reaction AlH2(N(CH3)2)* → AlH2* + N(CH3)2* on Al-terminated γ-TiAl(110)
functional: r2SCAN+rVV10//rev-vdW-DF2
remark: this method puts whole depositions too far uphill; the slab's lower magnetic state isn't used
ΔE_rxn (species adsorbed separately): 0.39 eV

step in which adsorbed Al(CH3)2Cl2 and adsorbed NiCl react to give adsorbed Al(CH3)Cl2 and adsorbed Ni(CH3)Cl on Al/Ni-terminated NiAl(110)
functional: rev-vdW-DF2
remark: this method puts whole depositions too far uphill
ΔE_rxn (species adsorbed separately): -0.66 eV

W(CH3)2* → W(CH3)* + CH3* on Si-terminated tetragonal WSi2(112)
functional: RPBE//rev-vdW-DF2
remark: this method puts whole depositions too far uphill
ΔE_rxn (species adsorbed separately): -0.84 eV

CCCCC* → CCCC* + C* on Ru/Si-terminated RuSi(110) (CsCl structure)
functional: rev-vdW-DF2
remark: not checked against measurements; the surface itself rearranges
ΔE_rxn (species adsorbed separately): 0.29 eV

reaction CH3N* → CH3* + N* on Si-terminated ZrSi2(021) (axes c < a < b)
functional: rev-vdW-DF2
remark: not checked against measurements
ΔE_rxn (species adsorbed separately): -0.60 eV

Ta(CH3)2(a) → Ta(CH3)(a) + CH3(a) at the Al-terminated Al3Ta(110) surface
functional: RPBE//rev-vdW-DF2
remark: this method puts whole depositions too far uphill
ΔE_rxn (species adsorbed separately): 0.47 eV

reaction C2* → 2 C* on Co/Si-terminated CoSi(100) precovered with 15.4 Si per nm², 1.17 nm² cell
functional: optB88-vdW//rev-vdW-DF2
remark: not checked against measurements; the surface itself rearranges
ΔE_rxn (species adsorbed separately): -0.78 eV

Si0.5Ge0.5(100)-(2×1) slab with one Cl adsorbed on each atom of the surface dimers, reaction Ge2H6 → GeH2(GeH3)* + H*, 1.22 nm² cell
functional: HSE06-D3(BJ)//r2SCAN+rVV10
remark: not checked against measurements; one random arrangement of the alloy
energy of the adsorbed products relative to the separated reactants: 0.01 eV